{"compound": "Sr₂Zn₂Bi₃", "space_group": "Cmcm", "method": "r2SCAN+rVV10", "orbital-resolved DOS at EF for Sr 4d (eV⁻¹ per Sr atom)": 0.11, "orbital-resolved DOS at EF for Zn 3d (eV⁻¹ per Zn atom)": 0.003, "orbital-resolved DOS at EF for Bi 6s (eV⁻¹ per Bi atom)": 0.017, "orbital-resolved DOS at EF for Bi 6p (eV⁻¹ per Bi atom)": 0.21}
{"compound": "Pd5Pb3", "space_group": "C2/c", "method": "r2SCAN meta-GGA", "orbital-resolved DOS at EF for Pd 4d (eV⁻¹ per Pd atom)": 0.40, "orbital-resolved DOS at EF for Pb 6s (eV⁻¹ per Pb atom)": 0.11, "orbital-resolved DOS at EF for Pb 6p (eV⁻¹ per Pb atom)": 0.55}
{"compound": "Cr₂HfS₄", "space_group": "C2/m", "method": "r2SCAN meta-GGA", "orbital-resolved DOS at EF for Cr 3d (eV⁻¹ per Cr atom)": 0.64, "orbital-resolved DOS at EF for Hf 5d (eV⁻¹ per Hf atom)": 0.76, "orbital-resolved DOS at EF for S 3p (eV⁻¹ per S atom)": 0.14}
{"compound": "Ag2ZnAlS4", "space_group": "I-4", "method": "r2SCAN meta-GGA", "orbital-resolved DOS at EF for Ag 4d (eV⁻¹ per Ag atom)": 0.79, "orbital-resolved DOS at EF for Zn 3d (eV⁻¹ per Zn atom)": 0.067, "orbital-resolved DOS at EF for Al 3p (eV⁻¹ per Al atom)": 0.052, "orbital-resolved DOS at EF for S 3p (eV⁻¹ per S atom)": 1.10}
{"compound": "BaNiScS₃", "space_group": "Cmcm", "method": "r2SCAN meta-GGA", "orbital-resolved DOS at EF for Ba 5d (eV⁻¹ per Ba atom)": 0.032, "orbital-resolved DOS at EF for Ni 3d (eV⁻¹ per Ni atom)": 0.88, "orbital-resolved DOS at EF for Sc 3d (eV⁻¹ per Sc atom)": 0.12, "orbital-resolved DOS at EF for S 3p (eV⁻¹ per S atom)": 0.083}
{"compound": "TbIrGe", "space_group": "Pnma", "method": "r2SCAN meta-GGA", "orbital-resolved DOS at EF for Tb 5d (eV⁻¹ per Tb atom)": 0.35, "orbital-resolved DOS at EF for Ir 5d (eV⁻¹ per Ir atom)": 0.32, "orbital-resolved DOS at EF for Ge 4s (eV⁻¹ per Ge atom)": 0.028, "orbital-resolved DOS at EF for Ge 4p (eV⁻¹ per Ge atom)": 0.22}
{"compound": "Ca₂Sc₂Sn₂O", "space_group": "I4/mmm", "method": "r2SCAN meta-GGA", "orbital-resolved DOS at EF for Ca 3d (eV⁻¹ per Ca atom)": 0.023, "orbital-resolved DOS at EF for Sc 3d (eV⁻¹ per Sc atom)": 0.18, "orbital-resolved DOS at EF for Sn 5s (eV⁻¹ per Sn atom)": 0.005, "orbital-resolved DOS at EF for Sn 5p (eV⁻¹ per Sn atom)": 0.11, "orbital-resolved DOS at EF for O 2p (eV⁻¹ per O atom)": 0.016}
{"compound": "SrMgGe", "space_group": "P-62m", "method": "r2SCAN meta-GGA", "orbital-resolved DOS at EF for Sr 4d (eV⁻¹ per Sr atom)": 0.010, "orbital-resolved DOS at EF for Ge 4s (eV⁻¹ per Ge atom)": 0.001, "orbital-resolved DOS at EF for Ge 4p (eV⁻¹ per Ge atom)": 0.025}
{"compound": "Y₃Cu₂Sn₄", "space_group": "C2/m", "method": "r2SCAN meta-GGA", "orbital-resolved DOS at EF for Y 4d (eV⁻¹ per Y atom)": 0.48, "orbital-resolved DOS at EF for Cu 3d (eV⁻¹ per Cu atom)": 0.066, "orbital-resolved DOS at EF for Sn 5s (eV⁻¹ per Sn atom)": 0.012, "orbital-resolved DOS at EF for Sn 5p (eV⁻¹ per Sn atom)": 0.20}
{"compound": "MgAgGa₄", "space_group": "P2/m", "method": "r2SCAN meta-GGA", "orbital-resolved DOS at EF for Ag 4d (eV⁻¹ per Ag atom)": 0.061, "orbital-resolved DOS at EF for Ga 4s (eV⁻¹ per Ga atom)": 0.12, "orbital-resolved DOS at EF for Ga 4p (eV⁻¹ per Ga atom)": 0.29}
{"compound": "MgPtCuAl", "space_group": "F-43m", "method": "r2SCAN meta-GGA", "orbital-resolved DOS at EF for Pt 5d (eV⁻¹ per Pt atom)": 0.21, "orbital-resolved DOS at EF for Cu 3d (eV⁻¹ per Cu atom)": 0.083, "orbital-resolved DOS at EF for Al 3p (eV⁻¹ per Al atom)": 0.44}
{"compound": "V₂Mn₃Ga₃", "space_group": "Immm", "method": "r2SCAN meta-GGA", "orbital-resolved DOS at EF for V 3d (eV⁻¹ per V atom)": 0.35, "orbital-resolved DOS at EF for Mn 3d (eV⁻¹ per Mn atom)": 0.38, "orbital-resolved DOS at EF for Ga 4s (eV⁻¹ per Ga atom)": 0.020, "orbital-resolved DOS at EF for Ga 4p (eV⁻¹ per Ga atom)": 0.14}
{"compound": "PuPd", "space_group": "Pnma", "method": "r2SCAN meta-GGA", "orbital-resolved DOS at EF for Pu 6d (eV⁻¹ per Pu atom)": 0.69, "orbital-resolved DOS at EF for Pu 5f (eV⁻¹ per Pu atom)": 1.33, "orbital-resolved DOS at EF for Pd 4d (eV⁻¹ per Pd atom)": 0.13}
{"compound": "Li3Ba2MgBi4", "space_group": "P-4m2", "method": "r2SCAN+rVV10", "orbital-resolved DOS at EF for Ba 5d (eV⁻¹ per Ba atom)": 0.040, "orbital-resolved DOS at EF for Bi 6s (eV⁻¹ per Bi atom)": 0.013, "orbital-resolved DOS at EF for Bi 6p (eV⁻¹ per Bi atom)": 0.16}
{"compound": "VMoSb4", "space_group": "Cm", "method": "r2SCAN meta-GGA", "orbital-resolved DOS at EF for V 3d (eV⁻¹ per V atom)": 0.50, "orbital-resolved DOS at EF for Mo 4d (eV⁻¹ per Mo atom)": 0.36, "orbital-resolved DOS at EF for Sb 5s (eV⁻¹ per Sb atom)": 0.011, "orbital-resolved DOS at EF for Sb 5p (eV⁻¹ per Sb atom)": 0.090}
{"compound": "Nb₃Ru₅", "space_group": "Cmmm", "method": "r2SCAN meta-GGA", "orbital-resolved DOS at EF for Nb 4d (eV⁻¹ per Nb atom)": 0.36, "orbital-resolved DOS at EF for Ru 4d (eV⁻¹ per Ru atom)": 0.60}